[DD-r2SCANH] orthorhombic Zr4N4AtI3 (Fmm2): calculated band gap Eg = 2.35 eV
[PBEsol] ZrAgZn2 (Fm-3m), Al substituting for Zn, 1 in 16: substitution energy = 0.07 eV
[BEEF-vdW] tetragonal TiNi2Si2 (I4/mmm), neutral Ni vacancy, calculated in a cell of 25 atoms: DOS within ~0.4 eV of EF = 0.642 states/eV per atom
[HSEsol] Co3PtNi2 (P3m1), (11-20) surface, 5.1 Å film: net magnetization = 1.41 μB per atom
[SOGGA] cubic MgO2 (Pa-3), O-site B, 1-in-32 replacement: M_tot per cell = 1 μB, maximum local spin moment = 0.115 μB
[r2SCAN+rVV10] AgMnSe2 (P-3m1), (11-20) surface, 7.5 Å film: WF = 5.36 eV
[HSE06] tetragonal CaPdAgSi2 (I-4m2), (1 0 0) slab, 6.3 Å thick layer: WF = 4.15 eV
[HSE06] hexagonal YNi2Ga (P63/mmc), neutral C at an interstitial site, calculated in a cell of 32 atoms: DOS within ~0.4 eV of EF = 0.451 states/eV per atom